Calculated properties

1. Eu-Mg-Cd compound Eu10MgCd (space group I4/mmm): DFT (PBEsol) (remark: without LO-TO splitting) highest Γ-point phonon frequency 186 1/cm
2. Y3AgAl3Si2 (space group P-62m): DFT (PBEsol) (remark: without LO-TO splitting) highest Γ-point phonon frequency 301 1/cm
3. CdPt5P (space group P4/mmm): DFT (r2SCAN) (remark: without LO-TO splitting) highest Γ-point phonon frequency 323 1/cm
4. Ti-V-Ru compound Ti2V2Ru (space group R-3m): hybrid DFT (HSE06) (remark: without LO-TO splitting) highest Γ-point phonon frequency 317 1/cm
5. Pt2S2SeTe (space group P3m1): rVV10 (remark: without LO-TO splitting) highest Γ-point phonon frequency 294 1/cm
6. BiSbV2O8 (space group P2): DFT (r2SCAN) (remark: without LO-TO splitting) highest Γ-point phonon frequency 902 1/cm
7. strontium copper platinum germanide (SrCuPtGe2) (space group I-4m2): PET-OMat-S (machine-learned potential) (remark: without LO-TO splitting) highest Γ-point phonon frequency 197 1/cm
8. La4Pt2Zn3Ag3 (space group Fmm2): DFT (r2SCAN) (remark: without LO-TO splitting) highest Γ-point phonon frequency 189 1/cm